Calculated properties

Q: What does r2SCAN molecular dynamics give for the recoil ejection of SiF from the surface of Cl/Si(100)-(2×1) (1 Cl per dimer atom, then Cl → F at 5.1 nm⁻²) (recoil: 8.482 eV to whole SiF, direction: outward normal, Si-Si bonds to surface: 3, depth of group's Si below highest atom: 1.93 Å, cell: 1.18 nm², temperature: 0 K, one trajectory)?
A: The backward pull on the SiF unit 9 fs into the trajectory is 3.50 eV/Å, the backward pull on the SiF unit 18.85 fs into the trajectory is 4.64 eV/Å, the backward pull on the SiF unit 30.7 fs into the trajectory is 2.30 eV/Å, the backward pull on the SiF unit 45.44 fs into the trajectory is 1.09 eV/Å, the backward pull on the SiF unit 61.2 fs into the trajectory is 1.11 eV/Å and the backward pull on the SiF unit 80.99 fs into the trajectory is 0.93 eV/Å.